With RPBE//rev-vdW-DF2, we obtain for the C(CHCH)CH(O)CHCHCHCH ring adsorbed on Ru(10-11) (remark: the same calculation in rev-vdW-DF2 missed its lab check) an E_form (ref. CH4(g), H2O(g), H2(g)) of 9.69 eV.